Calculated properties

A15 Nb3Sn in Pm-3n by PBEsol → logarithmic average phonon frequency ω_log 14.0 meV, intrinsic London penetration depth 105 nm, superconducting coherence length in the clean limit 1 nm, relative width of the superconducting gap distribution on the Fermi surface 33 %, λ⟨ω²⟩ 748 meV²